DFT results

delta1-MoN, sheared by +1.5% between the [1-100] and [11-20] axes by MS2 → density of states within about 0.2 eV of the Fermi level 0.546 states/eV per atom, mean Fermi velocity 6.367 10⁵ m/s
Sc2InSe (space group R-3m) by MS-PBEl → density of states within about 0.2 eV of the Fermi level 0.526 states/eV per atom, mean Fermi velocity 4.158 10⁵ m/s
TiAgCo4 (space group F-43m) by rev-vdW-DF2 (remark: doubtful) → density of states within about 0.2 eV of the Fermi level 1.382 states/eV per atom, spin polarisation near the Fermi level -69.77 %, largest spin moment on one atom 1.338 μB
Li5Zn4 (space group P-3m1) by HSE06 → density of states within about 0.2 eV of the Fermi level 0.295 states/eV per atom
V3Rh2Pt (space group P4/mmm) by r²SCAN+SOC → density of states within about 0.2 eV of the Fermi level 0.974 states/eV per atom
Hf2Pt2ZnHg (space group C2/m), ε_biax = +0.8% in the (001) plane by optB86b-vdW → density of states within about 0.2 eV of the Fermi level 0.406 states/eV per atom
LaTaSi3 (space group P63/mmc) by LDA → density of states within about 0.2 eV of the Fermi level 0.434 states/eV per atom
D019 WCo3, ε = -3% along [0001], all other strain components zero by LDA → density of states within about 0.2 eV of the Fermi level 0.995 states/eV per atom, largest spin moment on one atom 0.000 μB
ZrTaSnSe6 (space group P3m1) by LAK → density of states within about 0.2 eV of the Fermi level 0.292 states/eV per atom
WRu3 (space group Cmmm), in the unit cell of WMo3 by r2SCAN → density of states within about 0.2 eV of the Fermi level 1.803 states/eV per atom, mean Fermi velocity 2.731 10⁵ m/s, Drude plasma energy (mean over directions) 5.848 eV, resistivity times mean free path, ρλ (mean over directions) 5.779 10⁻¹⁶ Ω m²
MgInCu (space group P4/nmm) by AM05 (remark: doubtful) → density of states within about 0.2 eV of the Fermi level 0.328 states/eV per atom
CoNiCuSn2 (space group P3m1) by LDA → density of states within about 0.2 eV of the Fermi level 0.566 states/eV per atom